Simulation summary

Compound  System  Method  Remark  QB(H) [e]
hydrogen interstitial in melt-quenched amorphous InGaZnO4 (3 K/ps)  charge 0, H coordinated by Zn at 1.77 Å and Ga at 2.09 Å, nearest-neighbour O of H at 2.22 Å  DFT (r2SCAN)  a learned potential made the glass  -0.15